Q: What does PBEsol give for the scandium indium boride Sc3InB [Pm-3m, cubic] (on the lattice of Sc3InN)?
A: The bulk modulus is 134 GPa.